Calculated properties

formula	functional	remark	RI at 1550 nm
a-Ga₉Ge₁₁Se₂₄Te₅₆	r2SCAN with HSE06's shift	a learned potential made the glass	3.880
amorphous Ge25As14Se43Te18	r2SCAN with HSE06's shift	a learned potential made the glass	3.075
amorphous Ag12Te71S17	r2SCAN with HSE06's shift	a learned potential made the glass	4.984
amorphous Sb31Te69	r2SCAN with HSE06's shift	a learned potential made the glass	5.055
a-Ge₃₁Se₃₃Si₂₈Te₈	r2SCAN with HSE06's shift	a learned potential made the glass	3.398
a-In₀.₂Ge₀.₂Te₀.₆	r2SCAN with HSE06's shift	a learned potential made the glass	4.115
a-As₃₉Sb₂₄Se₃₇	r2SCAN with HSE06's shift	a learned potential made the glass	3.976
a-Ge₄₅S₃₅Sb₂₀	r2SCAN with HSE06's shift	a learned potential made the glass	4.157
amorphous Ge25Sb25Se50	r2SCAN with HSE06's shift	a learned potential made the glass	3.543
amorphous Ge32Se68	r2SCAN with HSE06's shift	a learned potential made the glass	2.526
amorphous Ge49Se30S21	r2SCAN with HSE06's shift	a learned potential made the glass	3.245
amorphous As46Ge21Se33	r2SCAN with HSE06's shift	a learned potential made the glass	3.244
a-As₂₆Ge₃₉Se₃₅	r2SCAN with HSE06's shift	a learned potential made the glass	3.732
amorphous In20Ge17Se57Te6	r2SCAN with HSE06's shift	a learned potential made the glass	2.806
a-As₂₉Ge₄₀Te₃₁	r2SCAN with HSE06's shift	a learned potential made the glass	4.688
amorphous Ag24Si21Se55	r2SCAN with HSE06's shift	a learned potential made the glass	2.547
a-Ge₃₂S₂₁Se₃₀Si₁₇	r2SCAN with HSE06's shift	a learned potential made the glass	2.881
amorphous Ge49S36Se15	r2SCAN with HSE06's shift	a learned potential made the glass	3.287
a-As₃₇Sb₁₃Se₅₀	r2SCAN with HSE06's shift	a learned potential made the glass	3.082
a-As₁₀Ge₁₅Se₂₉Te₄₆	r2SCAN with HSE06's shift	a learned potential made the glass	3.525
amorphous Sb35Te54S11	r2SCAN with HSE06's shift	a learned potential made the glass	4.841
amorphous Ge41As26Se20Te13	r2SCAN with HSE06's shift	a learned potential made the glass	4.111
a-Ga₁₁Ge₂₆Te₆₃	r2SCAN with HSE06's shift	a learned potential made the glass	4.173
amorphous Ge8P7Se54S31	r2SCAN with HSE06's shift	a learned potential made the glass	2.396
a-Ge₁₇Se₅₇Si₁₄Te₁₂	r2SCAN with HSE06's shift	a learned potential made the glass	2.519
a-Ge₃₄Se₄₆Te₂₀	r2SCAN with HSE06's shift	a learned potential made the glass	2.910
amorphous Ge30Sn11Se30Te29	r2SCAN with HSE06's shift	a learned potential made the glass	3.923
a-Ga₁₄Ge₂₂Te₆₄	r2SCAN with HSE06's shift	a learned potential made the glass	3.913
a-Ge₆Sb₄₂Se₃₂Te₂₀	r2SCAN with HSE06's shift	a learned potential made the glass	4.425
a-Ga₂₉Se₈Te₆₃	r2SCAN with HSE06's shift	a learned potential made the glass	3.842
a-Ge₁₀S₇Te₈₃	r2SCAN with HSE06's shift	a learned potential made the glass	4.635
a-Sb₆Si₁₄Te₈₀	r2SCAN with HSE06's shift	a learned potential made the glass	4.145